With PBE0-D3(BJ)//ωB97X-D3(BJ), we obtain for the gas-phase ion-pair formation e⁻ + MoCl5(NiPr2) → MoCl4(NiPr2)⁺ + Cl⁻ + e⁻ (remark: not checked against measurements) a thermochemical threshold E$_{th}$(0 K) of 5.54 eV.